Simulation summary

r2SCAN+rVV10 run on TlAlSe2 (I4/mcm) finished: electron effective mass = 0.29 m₀
r2SCAN run on LaCuSnS3 (P21/m) finished: electron effective mass = 0.80 m₀
r2SCAN+rVV10 run on C36H30Ge2O2 (P-1) finished: electron effective mass = 3.90 m₀
r2SCAN+rVV10 run on Cs3YAc2S6 (C2/m) finished: electron effective mass = 0.54 m₀
r2SCAN+rVV10 run on BaLa2S4 (I-42d) finished: electron effective mass = 0.75 m₀
r2SCAN+U+rVV10 run on MnGeO2 (P21) finished: electron effective mass = 0.76 m₀
r2SCAN+U run on LuUF6 (Fm-3m) finished: electron effective mass = 0.63 m₀
r2SCAN+rVV10 run on Y4Bi2S9 (P-3c1) finished: electron effective mass = 1.70 m₀
r2SCAN+U run on Sr3YCoO6 (R-3c) finished: electron effective mass = 7.90 m₀
r2SCAN run on Na2Ag2PuSe4 (C2/m) finished: electron effective mass = 9.90 m₀
r2SCAN run on LiTi2(AsO4)3 (R-3c) finished: electron effective mass = 3.50 m₀
r2SCAN+U run on GaVF4 (C2/c) finished: electron effective mass = 19.00 m₀